DFT results

Within r2SCAN, the Cl_O defect (next to 2 Cu) in orthorhombic Sr₂CuO₃ (Immm) (1 in 15) is found to have a lattice constant a of 3.559 Å, a lattice constant b of 4.024 Å, a lattice constant c of 12.73 Å, a mean distance from the doped site to its 2 nearest neighbours of 2.249 Å and a change in volume per atom of 5.006 %. Ba3LaRu2O9 (P63/mmc) was studied in r2SCAN, where its lattice constant a equals 5.962 Å and its lattice constant c equals 15.14 Å. Experiment gives Ba3LaRu2O9 (P63/mmc) a = 5.958, c = 15.006 Å (6H perovskite). Nb5C2 (P-1) was studied in r2SCAN, where its lattice constant a equals 5.478 Å, its lattice constant b equals 5.717 Å and its lattice constant c equals 7.461 Å. Ga7P4As3 (Imm2) was studied in r2SCAN, where its lattice constant a equals 3.919 Å, its lattice constant b equals 27.45 Å and its lattice constant c equals 5.538 Å. tetragonal Sr₂Zn₄GeSi₃ (P4̄m2) was studied in r2SCAN, where its lattice constant a equals 4.297 Å, its lattice constant c equals 10.51 Å, its density equals 5.080 g/cm³, its mean distance to the nearest neighbour equals 2.658 Å and its mean distance from Ge to its 4 nearest neighbours equals 2.577 Å. Within PBEsol, a (100) film of SrRhZn (about 9 Å thick (on the ordered crystal's own axes)) is found to have a lattice constant a of 4.495 Å, a lattice constant b of 6.787 Å, a mean distance to the nearest neighbour of 2.624 Å and a height between the outermost atoms of 7.028 Å. Within r2SCAN, the Ta_Pd defect in cubic PdSe₂ (1 in 8) is found to have a lattice constant a of 6.236 Å, a mean distance from the doped site to its 6 nearest neighbours of 2.558 Å and a change in volume per atom of -0.035 %. Within r2SCAN, the Bi_Se defect in rhombohedral SrLaAsSe (R3m) (1 in 7) is found to have a lattice constant a of 4.456 Å, a lattice constant c of 21.72 Å, a mean distance from the doped site to its 6 nearest neighbours of 3.288 Å and a change in volume per atom of 1.698 %. triclinic HfSnS₃Se (P1̄) was studied in r2SCAN+D3(BJ), where its lattice constant a equals 3.675 Å, its lattice constant b equals 6.362 Å and its lattice constant c equals 12.56 Å. Within r2SCAN, tetragonal Co₃Pt₂Pd₂Ni (P4̄m2) is found to have a lattice constant a of 3.824 Å and a lattice constant c of 7.226 Å. Within r2SCAN, tetragonal LaFeSi₃ (I4mm) is found to have a lattice constant a of 4.166 Å and a lattice constant c of 9.767 Å. tetragonal VIr₂Co (P4/mmm) was studied in r2SCAN, where its lattice constant a equals 3.764 Å and its lattice constant c equals 3.613 Å. The Bi_Se defect in tetragonal USiSe (I4/mmm) (10% Bi) was studied in PBEsol, where its lattice constant a equals 3.883 Å, its lattice constant c equals 15.89 Å, its mean distance from the doped site to its 5 nearest neighbours equals 2.988 Å and its change in volume per atom equals 1.732 %. Within r2SCAN, rhombohedral Sr₂AuN (R3m) is found to have a lattice constant a of 3.871 Å, a lattice constant c of 22.43 Å, a density of 6.611 g/cm³, a mean distance to the nearest neighbour of 2.775 Å and a shortest distance between two atoms of 2.611 Å. Within r2SCAN, vanadium at the titanium position (14-fold site) in trigonal Ti₁₀Sn₇ (P3̄1m) (1 in 20) is found to have a lattice constant a of 8.180 Å, a lattice constant c of 5.564 Å, a mean distance from the doped site to its 14 nearest neighbours of 3.035 Å and a change in volume per atom of -0.675 %. The W_Nb defect (site 3 of 4) in trigonal Nb₂CN (P3m1) (6.25% W) was studied in r2SCAN, where its lattice constant a equals 3.107 Å, its lattice constant c equals 10.66 Å, its mean distance from the doped site to its 6 nearest neighbours equals 2.222 Å and its change in volume per atom equals -0.648 %. Within PBEsol, Mo substituting for Co in HfCo2 (Fd-3m) (1 in 16) is found to have a lattice constant a of 6.812 Å, a mean distance from the doped site to its 6 nearest neighbours of 2.417 Å and a change in volume per atom of 2.450 %. The Bi_Ti defect in LN-type ZnTiO₃ (1 in 8) was studied in r2SCAN, where its lattice constant a equals 5.136 Å, its lattice constant c equals 13.92 Å, its mean distance from the doped site to its 3 nearest neighbours equals 2.141 Å and its change in volume per atom equals 3.340 %. Within r2SCAN+rVV10, the As_Te defect (site 1 of 6) in trigonal TiMo₃S₂Te₆ (P3m1) (1 in 24) is found to have a lattice constant a of 3.461 Å, a lattice constant c of 27.40 Å, a mean distance from the doped site to its 3 nearest neighbours of 2.509 Å and a change in volume per atom of -0.930 %. Within r2SCAN, the Pb_Ga defect in tetragonal ordered IrIn₀.₅Ga₀.₅ (P4/mmm) (1 in 8) is found to have a lattice constant a of 3.001 Å, a lattice constant c of 6.942 Å, a mean distance from the doped site to its 8 nearest neighbours of 2.709 Å and a change in volume per atom of 2.144 %. The Mn_Ni defect (next to 2 In, 8 Ni and 2 Ta) in tetragonal TaNi₆In (P4/mmm) (1 in 24) was studied in r2SCAN, where its lattice constant a equals 3.666 Å, its lattice constant c equals 7.379 Å, its mean distance from the doped site to its 12 nearest neighbours equals 2.622 Å and its change in volume per atom equals 1.078 %. The Nb_Ge defect in tetragonal GeSe₂ (I4̄2d) (1 in 10) was studied in r2SCAN, where its lattice constant a equals 5.960 Å, its lattice constant c equals 9.680 Å, its mean distance from the doped site to its 4 nearest neighbours equals 2.446 Å and its change in volume per atom equals 1.587 %. Within r2SCAN, the Ge_P defect (site 2 of 2) in orthorhombic GaBP₂ (Pmc2₁) (1 in 16) is found to have a lattice constant a of 3.435 Å, a lattice constant b of 6.225 Å, a lattice constant c of 5.859 Å, a mean distance from the doped site to its 2 nearest neighbours of 2.075 Å and a change in volume per atom of 0.360 %. Within r2SCAN, the Cd_Ag defect in monoclinic Ag₂SnSSe₂ (Cm) (1 in 12) is found to have a lattice constant a of 7.348 Å, a lattice constant b of 12.59 Å, a lattice constant c of 6.960 Å, a mean distance from the doped site to its 4 nearest neighbours of 2.649 Å and a change in volume per atom of 0.842 %. Si substituting for C (next to 3 Mo and 3 Ta) in Ta3MoC2 (P3m1) (1 in 8) was studied in r2SCAN, where its lattice constant a equals 3.144 Å, its lattice constant c equals 9.779 Å, its mean distance from the doped site to its 6 nearest neighbours equals 2.328 Å and its change in volume per atom equals 3.379 %. Pb substituting for Si (site 5 of 5) in Si5GeSn4 (C2) (1 in 15) was studied in r2SCAN, where its lattice constant a equals 5.963 Å, its lattice constant b equals 29.91 Å, its lattice constant c equals 4.219 Å, its mean distance from the doped site to its 4 nearest neighbours equals 2.754 Å and its change in volume per atom equals 2.388 %. Within r2SCAN+D3(BJ), monoclinic Hf₃VS₄Se₄ (Pm) is found to have a lattice constant a of 5.923 Å, a lattice constant b of 3.609 Å, a lattice constant c of 12.55 Å, a density of 6.378 g/cm³, a mean distance to the nearest neighbour of 2.524 Å and a β of the conventional cell of 90.00 °. orthorhombic In₅Al₂PAs₆ (Imm2) was studied in r2SCAN, where its lattice constant a equals 4.206 Å, its lattice constant b equals 4.206 Å and its lattice constant c equals 41.76 Å. The Cl_Te defect (site 1 of 5) in triclinic CdHg₇S₃Te₅ (P1) (1 in 10) was studied in r2SCAN, where its lattice constant a equals 4.489 Å, its lattice constant b equals 7.752 Å, its lattice constant c equals 15.47 Å, its mean distance from the doped site to its 4 nearest neighbours equals 2.982 Å and its change in volume per atom equals 0.362 %. Within r2SCAN, the Al_Zn defect (site 2 of 2) in orthorhombic ordered Mg₀.₅Zn₀.₅O (C222) (1 in 12) is found to have a lattice constant a of 4.531 Å, a lattice constant b of 13.74 Å, a lattice constant c of 4.556 Å, a mean distance from the doped site to its 4 nearest neighbours of 1.794 Å and a change in volume per atom of 0.105 %. Within r2SCAN, the Tl_Ga defect in monoclinic In₂GaAlS₆ (C2/c) (1 in 4) is found to have a lattice constant a of 11.59 Å, a lattice constant b of 15.71 Å, a lattice constant c of 6.042 Å, a mean distance from the doped site to its 4 nearest neighbours of 2.531 Å and a change in volume per atom of 2.147 %. Within r2SCAN+D3(BJ), rhombohedral ordered WS₁.₅Te₀.₅ (R3m) is found to have a lattice constant a of 3.254 Å, a lattice constant c of 38.56 Å, a density of 8.332 g/cm³, a mean distance to the nearest neighbour of 2.464 Å and a mean distance from Te to its 3 nearest neighbours of 2.698 Å.